[ωB97M-V/SMD//B3LYP-D4 with no outer waters] [Al(C2H3O2)(OH)(H2O)4]+ (solvent: water), octahedral, singlet, ligand bound by 1 carboxyl O; ligand, in any protonation state: acetate: HOMO level = -10.681 eV, lowest virtual orbital energy εL (possibly a diffuse state) = 0.423 eV, ΔG_solv (implicit solvent) = -350.9 kJ mol⁻¹, electric dipole moment with respect to the center of mass = 11.43 D
[transition-state theory on optB88-vdW//r2SCAN+rVV10] amorphous Al2O3 surface bearing 7.2 OH groups per nm², reaction SiMe2(nBu)(NMe2) → SiMe2(nBu)* + NMe2* (SiMe2(nBu)(NMe2) = butyl(dimethylamino)dimethylsilane), 10 Pa gas pressure, 2.22 nm² cell (remark: r2SCAN+rVV10 missed its lab check on sticking probabilities; one patch of a glass that a learned potential made; the slab has a lower form; with estimated vibrations): lg(k/s⁻¹) for the reaction starting from the adsorbed state, 250 °C = -2.7
[HSE06 (partly with r2SCAN force constants) + T-matrix and Boltzmann transport] cubic InAs in F-43m, cubic, antimony incorporated on the indium sublattice, defects of charge +2 at 1 × 10²⁰ cm⁻³, no scattering by free electrons or holes (remark: the same calculation in r2SCAN missed its lab check on dopants that give free carriers; the defect's scattering is probably a little low): lattice thermal conductivity κL at room temperature for a boundary mean free path of 20 nm = 2.97 W m⁻¹ K⁻¹, lattice thermal conductivity κL at room temperature for a boundary mean free path of 100 nm = 6.56 W m⁻¹ K⁻¹, lattice thermal conductivity κL at room temperature for a boundary mean free path of 1000 nm = 14.1 W m⁻¹ K⁻¹
[r2SCAN+rVV10] rutile cell of 8 TiO2 formula units in which germanium replaces 1 of the titanium atoms, P1 film, (101) orientation, epitaxially clamped to SnO2, axes of the rutile aristotype (remark: not checked against measurements; undoped rutile TiO2 comes out much too soft; includes local shifts around the defects): mean Ti polar displacement ⟨ua⟩ = 0.063 angstrom, mean Ti polar displacement along the b axis = 0.065 angstrom, average polar displacement of Ti along c = 0.042 angstrom